Calculated properties

We ran DFT-r2SCAN on Ag substituting for Hf (Ag_Hf) (14-fold site) in Hf3AlN in Cmcm (1 in 18) and found that its substitution energy is 2.86 eV.
We ran MS-B86bl on a sheet of V3S2 in I4/mmm (3 layers) and found that its density of electronic states g(E) within roughly 0.2 eV on either side of the Fermi level is 0.612 states/eV per atom.
We ran SevenNet-l3i5 (machine-learned potential) on Cl substituting for O in CuRh2O4 in I41/amd (1 in 16) and found that its substitution energy is 1.31 eV.
We ran DFT-r2SCAN on Zn substituting for Al (Zn_Al) (next to 2 Ir and 6 Rh) in IrRh5Al6 in C2/m (1 in 18) and found that its substitution energy is 0.92 eV.
We ran r²SCAN+SOC on a neutral Ag-on-Y antisite in Y2PtAg in P4/mmm (32-atom cell, from the pure elements) (remark: doubtful: it includes the strain energy of another functional's geometry) and found that its defect formation enthalpy ΔHf is 0.91 eV.
When B8P2As2Bi3Sb in Pm is calculated with revTPSS (remark: doubtful: it includes the strain energy of another functional's geometry), the enthalpy of mixing ΔH_mix from the R3m end members B4PAsSb2 and B4PAsBi2 is 1.293 meV per atom.
We ran r²SCAN+rVV10 on the (100) surface of CrP2 in C2/m (10.6 Å film) and found that its work function Φ is 4.73 eV.
When Ag substituting for Rh in BaRhIrSn2 in P4/nmm (10% Ag) is calculated with DFT-PBEsol, the density of electronic states g(E) within roughly 0.4 eV on either side of the Fermi level is 0.674 states/eV per atom.
We ran WC on the (001) BiAlO3 surface in Pcca (4.9 Å film) (remark: doubtful: it includes the strain energy of another functional's geometry) and found that its surface energy is 0.90 J m-2.
When PtNb2Te6 in C2/m is calculated with rVV10, the density of electronic states g(E) within roughly 0.4 eV on either side of the Fermi level is 0.326 states/eV per atom.
We ran DFT-r2SCAN on a neutral vacant Al site (Va_Al) (site 4 of 5) in InAl5N5As in P3m1 (36-atom cell) and found that its average outward relaxation of the first-neighbor shell around the defect is 0.191 angstrom and its maximum host-atom displacement is 0.969 angstrom.
When P substituting for N (P_N) (site 1 of 4) in TiNbW4N6 in Pmm2 (1 in 12) is calculated with DFT-PBEsol, the density of electronic states g(E) within roughly 0.4 eV on either side of the Fermi level is 0.406 states/eV per atom.